{"compound": "InSbSeTe₂", "system": "sheet, biaxial in-plane strain ε = -0.5%", "method": "DFT (PBE)", "avg. NN distance rNN [Å]": 2.945, "thickness t measured between outermost atomic centres [Å]": 6.864, "minimum first-shell distance around Sb [Å]": 2.987, "longest Sb bond length in the first coordination shell [Å]": 3.025}
{"compound": "SnSi9C2", "space_group": "Cm", "system": "-3% uniaxial strain along [010], other dimensions held", "method": "DFT (PBEsol)", "avg. NN distance rNN [Å]": 2.068, "minimum first-shell distance around C [Å]": 1.903, "longest C bond length in the first coordination shell [Å]": 2.166}
{"compound": "Ca2Pb3SnSb2", "space_group": "P-4m2", "system": "+0.75% shear strain between [110] and [001]", "method": "DFT (PBE)", "avg. NN distance rNN [Å]": 3.413, "minimum first-shell distance around Sn [Å]": 3.398, "longest Sn bond length in the first coordination shell [Å]": 3.503}
{"compound": "InSbSTe2", "system": "sheet, on the lattice of BiSbSTe2", "method": "DFT (PBE)", "avg. NN distance rNN [Å]": 2.900, "thickness t measured between outermost atomic centres [Å]": 6.793, "avg. NN distance at the In site (3 neighbors) [Å]": 2.671}